DFT results

* bixbyite In2O3 (Ia-3), Mn on In's site, charge 0, spin 2, on the In site with 6 O at a mean 2.19 Å, about C2 symmetry, nucleus: In with 6 O at 2.16 to 2.24 Å, 3.75 Å from the atom with the most spin, mean of 2 alike: PBEsol on HSE06 geometries (remark: the isotropic part lacks core polarization) isotropic ¹¹⁵In hyperfine coupling a 18.4 MHz, axial ¹¹⁵In hyperfine coupling b (A∥ = a + 2b) 0.62 MHz